Calculated properties

monoclinic HfO₂ [P2₁/c], S on the O site neighboring a Cu interstitial defect, charge -1, on the O site with 3 Hf at 2.04 to 2.14 Å, atom: Hf with 6 O at 2.13 to 2.36 Å, 1 S at 2.38 Å and 1 Cu at 2.65 Å, 2.2 Å from the defect
functional: r²SCAN
ground-state Bader charge of Hf: 2.38 e
Δq_Bader(Hf) relative to the pristine bulk: -0.28 e

AlP:S (F-43m, N_S = 7.6×10²⁰ cm⁻³, 3.12% of P sites), periodic array of neutral dopants, at the undoped r2SCAN lattice, no spin-orbit coupling
functional: TASK on r2SCAN geometries
remark: the same calculation in HSE06 missed its lab check
optical effective mass for the same electron doping modeled by a rigid Fermi-level shift in the undoped host: 0.405 m0
unscreened Drude plasma frequency of the pure host with equivalent rigid-band electron doping: 1.61 eV

bilayer of MoSiGeN4 (N-Si-N-Mo-N-Ge-N from the bottom) on MoSiGeN4 (N-Ge-N-Mo-N-Si-N from the bottom) in AbBcBbA BcCaCcB stacking, sites lettered from the bottom, anions in capitals
functional: r2SCAN+rVV10
remark: not checked against measurements
interlayer spacing d (between the facing atomic planes): 2.974 Å
potential step ΔV (upper minus lower vacuum): 163.3 mV
interlayer shear mode of rigid layers: 18.0 cm^-1
layer-breathing phonon frequency with the layers treated as rigid: 31.7 cm^-1
electrostatic potential offset Δφ of the upper layer relative to the lower (averaged over atomic positions): 159.3 mV
transferred electron density Δn (bottom layer → top layer): -3.36 ×10¹² cm⁻²

clean Si(111)(2×2), adatom–rest-atom model, S atom (bonded to H and C, and to Si of the surface) of intact adsorbed EtSH, coverage 0.65 per nm²
functional: r2SCAN on r2SCAN+rVV10 geometries
remark: the real surface's full reconstruction is left out; at best metastable, as a reacted form is lower; less sure, as electrons probably drifted into a level that the hole pulls down
atoms-in-molecules (AIM) charge on S with the core vacancy present and its charge counted: -0.10 e
adsorbate's uptake of Bader electrons in response to core ionisation (overstates the charge transfer): 0.32

β-Si₃N₄ [P6₃/m], C on the Si site neighboring Ti on the Si site, net spin 0 μB at charge -2 and 1 μB at charge -3, in a metastable form at charge -3
functional: HSE
remark: the spin is unsure; such values missed their lab check
emission linewidth at 0 K for hole capture by the -3 charge state: 0.53 eV

hydroxylated α-cristobalite SiO₂(101) (single silanols, 4.9 OH/nm²), loss peak (mostly the antisymmetric C-H stretch of CH3 bonded to O) in the infrared difference spectrum (after less before, reacting groups only, field normal to the surface, 20 cm-1 line width) of the step O-Hf(OMe)3* + H2O → O-Hf(OH)(OMe)2* + MeOH (earlier: Hf(OMe)4 monomer binds at O-H and loses OMe as MeOH), 1.6 nm² cell
functional: r2SCAN+rVV10
remark: such values missed their lab check in r2SCAN+rVV10; the product may have lower forms
harmonic wavenumber: 3071 cm^-1

single adatom of Mo on Al(111) with one quarter of its top-layer sites taken by Ta
functional: r2SCAN+rVV10
remark: not checked against measurements; the added element's arrangement is assumed
lowest hopping diffusion barrier: 0.653 eV
surface exchange barrier: 1.087 eV

the reaction CH3NHCH* → CH3NHC* + H* on Co/Si-terminated CoSi2(110)
functional: harmonic transition-state theory on rev-vdW-DF2
remark: this method missed its lab check on barriers
decadic logarithm of the forward rate coefficient in s⁻¹ at 200 °C: 5.5
decadic logarithm of the forward rate coefficient in s⁻¹ at 300 °C: 7.0
decadic logarithm of the forward rate coefficient in s⁻¹ at 400 °C: 8.1
log10 k_b (s⁻¹ per site, unit coverages) at 300 °C: 9.1

amorphous InGaZnO_x (In/Ga/Zn molar ratio 4/2/3), O atom (bonded to 1 In, 1 Ga and 2 Zn; 3.04 Å from the defect) at an O vacancy with one H 2.8 Å away (charge -1; as H on metal; the missing O was bonded to 3 In; the metals nearest to the vacant site are In at 1.9 Å, In at 2.0 Å, In at 2.5 Å, In at 3.1 Å and In at 3.2 Å)
functional: r²SCAN
remark: such values missed their lab check; a learned potential made the glass; metals trap two of the electrons, and in HSE06 such forms are almost never as stable as charge +1
¹⁷O quadrupole coupling C_Q (eQV_zz/h): -2.67 MHz
EFG asymmetry parameter η: 0.56

TaC [Fm-3m], dissolved La, rich limits set by the pure elements or spontaneous vacancies, ignoring other compounds
functional: optB86b-vdW on r2SCAN geometries
remark: the same calculation in r2SCAN missed its lab check
activation energy for Ta-vacancy-mediated diffusion at equilibrium under Ta-rich conditions, referenced to the most stable site: 8.09 eV
Q (V_Ta mechanism, equilibrium, C-rich, from the most stable site): 7.49 eV

hydroxylated anatase TiO2(001), with 4.7 terminal OH per nm², N atom (bonded to 2 C and Hf; one of 2 alike) of intact adsorbed Hf(NMe2)4, coverage 0.78 per nm²
functional: PBEsol ΔSCF on r2SCAN+rVV10 geometries
remark: not checked against measurements; the real surface's full reconstruction is left out; at best metastable, as a reacted form is lower
N 1s ΔBE (ref.: N bound to 2 C and 1 Hf in gaseous Hf[N(CH3)2]4): -0.05 eV

rhombohedral LaAlO3 [R-3c], Mg on Al's site next to N on O's site, charge +2, C1 symmetry
functional: HSE06 at r2SCAN's lattice
average N–O bond length over 2 bonds to the defect N: 1.455 Å